Calculated properties

At the rev-vdW-DF2 level, Ti3Se4 [P6_3/m, no. 176] (remark: doubtful: the average over energy may be far from the value at the Fermi level itself, and can even change the other way) shows a density of states within about 0.4 eV of the Fermi energy of 0.625 states/eV per atom.